At the r2SCAN level, a Ga atom (bonded to 4 O; 2.54 Å from the defect) at interstitial H (charge -1; as H on metal; nearest metals Zn at 1.7 Å, In at 1.8 Å, Ga at 2.5 Å, Zn at 3.3 Å and Zn at 3.3 Å) in amorphous InGaZnO4 generated with a cooling rate of 270 K/ps (remark: such values missed their lab check; a learned potential made the glass; usually not the lowest form at this charge) shows a quadrupole coupling C_Q of ⁷¹Ga of -16.5 MHz and a field-gradient asymmetry η of 0.57.